Calculated properties

Within r²SCAN, a Mn2FeSn(110) slab [F-43m] (film thickness 4.2 Å) is found to have a surface energy of 0.98 J/m2.

The (10-10) surface of Mg3Y3Rh2Zn [P-62m] (12.8 Å film) was studied in r²SCAN, where its surface energy equals 1.23 J/m2.